DFT results

GdNaSe$_2$ [#166] by r2SCAN+rVV10 => mean on-site interatomic force constant (IFC) for Na 30 N/m, mean on-site interatomic force constant (IFC) for Gd 124 N/m, mean on-site interatomic force constant (IFC) for Se 88 N/m
Rb4La3CeSe8 [R-3m] by r2SCAN+rVV10 => mean on-site interatomic force constant (IFC) for Rb 33 N/m, mean on-site interatomic force constant (IFC) for La 113 N/m, mean on-site interatomic force constant (IFC) for Ce 112 N/m, mean on-site interatomic force constant (IFC) for Se 72 N/m
Na$_2$O$_6$Pt$_2$Zn [#12] by r²SCAN => mean on-site interatomic force constant (IFC) for Na 55 N/m, mean on-site interatomic force constant (IFC) for Zn 149 N/m, mean on-site interatomic force constant (IFC) for Pt 684 N/m, mean on-site interatomic force constant (IFC) for O 225 N/m
As$_2$EuGa$_2$O$_7$ [#155] by r²SCAN => mean on-site interatomic force constant (IFC) for Eu 93 N/m, mean on-site interatomic force constant (IFC) for Ga 388 N/m, mean on-site interatomic force constant (IFC) for As 401 N/m, mean on-site interatomic force constant (IFC) for O 240 N/m
CoNi$_2$O$_8$P$_2$ [#4] by r2SCAN+U => mean on-site interatomic force constant (IFC) for Ni 192 N/m, mean on-site interatomic force constant (IFC) for Co 167 N/m, mean on-site interatomic force constant (IFC) for P 980 N/m, mean on-site interatomic force constant (IFC) for O 340 N/m
Zr2MoO6 [P-1] by r2SCAN+U => mean on-site interatomic force constant (IFC) for Zr 340 N/m, mean on-site interatomic force constant (IFC) for Mo 386 N/m, mean on-site interatomic force constant (IFC) for O 213 N/m
ordered Sr$_{0.75}$Ca$_{0.25}$S [#123] by r2SCAN+rVV10 => mean on-site interatomic force constant (IFC) for Sr 95 N/m, mean on-site interatomic force constant (IFC) for Ca 66 N/m, mean on-site interatomic force constant (IFC) for S 84 N/m
SrAu2P4 [Fddd] by r²SCAN => mean on-site interatomic force constant (IFC) for Sr 34 N/m, mean on-site interatomic force constant (IFC) for Au 132 N/m, mean on-site interatomic force constant (IFC) for P 191 N/m
La$_2$O$_5$Re [#87] by r²SCAN => mean on-site interatomic force constant (IFC) for La 173 N/m, mean on-site interatomic force constant (IFC) for Re 653 N/m, mean on-site interatomic force constant (IFC) for O 171 N/m
KOH [P21/c] by r²SCAN => mean on-site interatomic force constant (IFC) for K 45 N/m, mean on-site interatomic force constant (IFC) for O 290 N/m, mean on-site interatomic force constant (IFC) for H 264 N/m
In$_3$Ru [#136] by r²SCAN => mean on-site interatomic force constant (IFC) for Ru 216 N/m, mean on-site interatomic force constant (IFC) for In 108 N/m
ordered PtSe$_{0.5}$S$_{1.5}$ [#12] by r2SCAN+rVV10 => mean on-site interatomic force constant (IFC) for Pt 343 N/m, mean on-site interatomic force constant (IFC) for Se 171 N/m, mean on-site interatomic force constant (IFC) for S 172 N/m